DFT results

According to r2SCAN meta-GGA, Rh5In6 [Immm] has a shear modulus of elasticity of 59 GPa and a Young's modulus E of 157 GPa. At the r2SCAN+rVV10 level, BiVMoO7 [P21] shows a shear modulus of elasticity of 44 GPa and a Young's modulus E of 104 GPa. According to r2SCAN meta-GGA, KSn2Ge3 [C2/m] has a shear modulus of elasticity of 25 GPa and a Young's modulus E of 62 GPa. At the r2SCAN meta-GGA level, Nb8Mo2Co2Pt3 [Pm] shows a shear modulus of elasticity of 99 GPa and a Young's modulus E of 258 GPa. According to r2SCAN meta-GGA, D022 TiAl3 has a shear modulus of elasticity of 97 GPa and a Young's modulus E of 228 GPa. As measured, TiAl3 (I4/mmm) has a shear modulus of 93 GPa (tI8, polycrystal, average of single-crystal constants) and a Young's modulus of 220 GPa (nanoindentation). At the r2SCAN meta-GGA level, RhPdCu2ZnAl3 [R3m] shows a shear modulus of elasticity of 62 GPa and a Young's modulus E of 165 GPa. At the r2SCAN+rVV10 level, Rb3Ga13As10 [Pm-3] shows a shear modulus of elasticity of 34 GPa and a Young's modulus E of 86 GPa. At the r2SCAN meta-GGA level, CsYAu4 [P6/mmm] shows a shear modulus of elasticity of 13 GPa and a Young's modulus E of 36 GPa.